an O vacancy near the interface of Al2O3 on Ga-terminated GaAs(001), 0.1 Å into the amorphous Al2O3 from interface 1, the upper cation-terminated (001) face of GaAs against Al2O3 by r²SCAN (remark: one site in one model; shallow levels aren't counted; includes a wider rearrangement of the stack; a lower structure may be missing) -> thermodynamically stable charge state for all Fermi levels in the GaAs gap 2 e